compound  space group  theory  mass density [g/cm³]  ⟨d_NN⟩ [Å]  a-axis lattice constant [Å]  unit-cell parameter c [Å]  first-shell ⟨d⟩ at the Bi site [Å]
Bi5As3  R3m  GGA-PBE  8.302  2.874  8.636  11.79  3.162